Computed values

Compound	Symmetry	System	Theory	Result
CrN	P-6m2	+3.38% shear strain between [1-100] and [11-20]	PBE	density of states within about 0.2 eV of the Fermi level 0.713 states/eV per atom; mean Fermi velocity 3.281 10⁵ m/s; energy relative to the unstrained cell 7.281 meV/atom; shear stress 8.524 GPa
monoclinic Au1 Br3 Na1	C2/m, No. 12	-	PET-MAD-S 1.6 (machine-learned potential)	volume 29.8 Å³ per atom